DFT results

[DFT (LDA)] CoOsSb4(1 1 0) surface [P2/m], 5.6 Å film: vacuum work function = 4.4 eV
[DFT-PBEsol] Cr3TaCN3 [P3m1], (11-20) surface, 4.1 Å film (remark: doubtful): surface formation energy = 2.8 J m⁻²
[DFT (r2SCAN)] β-NaFeO2-type lithium thiogallate, neutral Li-on-S antisite (site 1 of 2), 32-atom cell: calculated maximum bandgap in the neighbourhood of the Fermi energy = 1.474 eV, calculated highest occupied to lowest unoccupied eigenvalue gap = 0.567 eV; vs measured: undoped LiGaS2 (Pna21): band gap 4.15 eV
[DFT-PBE] Zr2Hf2N3 [R3m], W substitutional on Hf (6-fold site), 1 in 8: a-axis length = 3.220 Å, lattice constant c = 31.70 Å, doped-site bond distance d_avg, averaged over the 6 nearest neighbours = 2.243 Å, lattice volume change on a per-atom basis = -0.777 %
[DFT-PBEsol] WTa4C5(0 1 0) surface [Immm], 4.4 Å film: vacuum work function = 3.6 eV
[DFT-PBEsol] CoTiZrSi2 [I-4m2]: mean atomic volume = 15 Å3/atom
[DFT-PBEsol] AgCuAl2 [P-6m2]: Debye temperature derived from elastic moduli = 351.6 K
[rev-vdW-DF2] M'-yttrium tantalate, neutral Y vacancy, 24-atom cell, from the pure elements (remark: doubtful: it includes the strain energy of another functional's geometry): energy of formation = 15.0 eV